Simulation summary

CdCs2O4Sn [I-4] | r2SCAN+rVV10 | formation energy from the elements -1.6 eV per atom
C5OZr6(10-1) [C2/m] | DFT (r2SCAN) | surface energy γ 1.6 J/m2
AgRhTi4(001) [P4/mmm] | DFT (r2SCAN) | r2SCAN energy change on adsorption of H2O without dissociation -0.85 eV
Ti5Se4 [I4/m] | DFT (r2SCAN) | calculated energy band gap 0.0 eV